Computed values

At the r2SCAN+rVV10 level, initially bare a-HfO2 after replacement of 2.5 O/nm² with Br (2 Br per O replaced) (1.20 nm^2 surface supercell) (remark: a rebuilt layer, which a real surface needn't reach; from a provisional projection; one patch of a glass that a learned potential made) shows a mean ICOHP per Br-Hf bond, added Br with 2 Hf neighbors of -2.82 eV and a mean ICOBI per Br–Hf bond, added Br with 2 Hf neighbours of 0.48.